monoclinic ScNb2O6 in #14
functional: MS-B86bl
near-Fermi-level density of states (DOS, window half-width ≈ 0.4 eV): 0.385 states/eV per atom

Cu3Au-type VIr3, Au_Ir defect, 1/24 substitution
functional: r²SCAN
near-Fermi-level density of states (DOS, window half-width ≈ 0.4 eV): 0.660 states/eV per atom

trigonal TaW3S7Te in #156, v_S^0 defect (site 7 of 7), supercell of 36 atoms
functional: LDA
near-Fermi-level density of states (DOS, window half-width ≈ 0.4 eV): 0.182 states/eV per atom

L10 AuCu in #123
functional: r²SCAN+SOC
near-Fermi-level density of states (DOS, window half-width ≈ 0.4 eV): 0.288 states/eV per atom

orthorhombic Ba7Al4Ge9 in #42, v_Ba^0 defect (13-fold site), supercell of 40 atoms
functional: PBEsol
near-Fermi-level density of states (DOS, window half-width ≈ 0.4 eV): 0.345 states/eV per atom

orthorhombic Th2Al2C3 in #58, Zr_Th defect, 1/8 substitution
functional: AM05
near-Fermi-level density of states (DOS, window half-width ≈ 0.4 eV): 0.175 states/eV per atom

tetragonal SrZn11 in #141
functional: N12
near-Fermi-level density of states (DOS, window half-width ≈ 0.4 eV): 0.201 states/eV per atom

monoclinic Ge3Bi2Te6 in #8, I_Te defect (site 4 of 6), 1/18 substitution
functional: r²SCAN
near-Fermi-level density of states (DOS, window half-width ≈ 0.4 eV): 0.319 states/eV per atom

orthorhombic copper germanium sulfide (Cu2GeS3) in #44, Si_Cu defect, doped with 10% silicon
functional: r²SCAN+rVV10
near-Fermi-level density of states (DOS, window half-width ≈ 0.4 eV): 0.153 states/eV per atom

orthorhombic Sr2MgAu4In3 in #21, Pt_Au defect (site 1 of 3), 1/12 substitution
functional: HSE06
near-Fermi-level density of states (DOS, window half-width ≈ 0.4 eV): 0.417 states/eV per atom

CaMg2Ir in Cmcm, Pb substituting for Mg, 1 in 16
functional: HSE06
near-Fermi-level density of states (DOS, window half-width ≈ 0.4 eV): 0.374 states/eV per atom

monoclinic TiCo3 in #12, Ta_Ti defect (site 1 of 2), 1/9 substitution
functional: r²SCAN
remark: doubtful
near-Fermi-level density of states (DOS, window half-width ≈ 0.4 eV): 0.860 states/eV per atom
spin polarization ratio near the Fermi energy: -74.66 %
total magnetic moment per cell: 25.91 μB
largest atomic spin magnetic moment: 1.469 μB